formula; space group; system; functional; remark; result; expt.
GaAlAs2; R3m; -2.4% biaxial strain in the (0001) plane; rev-vdW-DF2; -; calculated band gap 1.0 eV; -
rhombohedral SiSn; R3m; -; AM05; -; hole eff. mass (directional harmonic avg.) 0.106 m_e; -
tetragonal Ba2PbSn3O9; P4/mmm; [100] axis strained by +3%, remaining dimensions unchanged; r2SCAN; -; calculated minimum direct band gap 2.020 eV; -
TaNbP2; Imm2; Imm2 order with 17% unlike pairs; r2SCAN; -; formation enthalpy -1.1 eV per atom; -
BaPbZrSnO6; Pmmm; -; PBEsol; doubtful; hole eff. mass (directional harmonic avg.) 1.496 m_e; -
rhombohedral Ni2InVO6; R3; -; PBE+U; -; largest single-site spin moment (m_max) 1.760 μB; -
cubic Be2MnCo; Fm-3m; -; r²SCAN+rVV10; -; net magnetization 0.8 μB/atom; -
monoclinic Pb2Sn8Se5Te5; Cm; under biaxial strain of -0.8% in the (001) plane; HSE06; -; calculated minimum direct band gap 0.326 eV; -
BiScSeTe2; R3m; -; LDA; -; formation enthalpy -0.8 eV per atom; -
tetragonal LiMnPO4; P-42c; -; PBEsol; -; "D_calc 2.982 g/cm^3; avg. NN distance rNN 1.686 Å; lattice constant a 4.834 Å; c 7.474 Å"; LiMnPO4 (lithiophilite, Pnma): density 3.34 g/cm³
hexagonal MoFeSn; P6_3/mmc; under biaxial strain of -2% in the (0001) plane; PBEsol; -; "DOS near EF (about ±0.2 eV) 0.864 states/eV per atom; largest single-site spin moment (m_max) 1.970 μB; elastic strain energy 14.85 meV/atom; average of the two in-plane principal stresses (tension taken as positive) -7.836 GPa"; -
tetragonal YCrAsS; P4/nmm; -; PET-OMat-S (machine-learned potential); doubtful: it relaxed to a cell whose proportions differ from the given one's by over 8%; frequency of the lowest Γ-point optical mode (negative values denote imaginary frequencies) 40.54 cm^-1; -